Calculated properties

- low-density amorphous InGaZnO4 (5.24 g/cm³), O atom (bonded to 1 In, 1 Ga and 1 Zn; 2.81 Å from the defect) at an O vacancy holding two H (charge 0; as two H on metals; the missing O was bonded to 1 In, 1 Ga and 1 Zn; nearest metals Ga at 1.7 Å, Zn at 1.8 Å, In at 2.7 Å, Zn at 2.8 Å and In at 3.5 Å): r²SCAN (remark: such values missed their lab check; a learned potential made the glass) ¹⁷O quadrupolar coupling constant C_Q 4.65 MHz, asymmetry parameter η of the electric field gradient tensor 0.50